According to r2SCAN+rVV10, CdGeInSe4Tl (space group I222) has a hole eff. mass (directional harmonic avg.) of 0.510 m_e.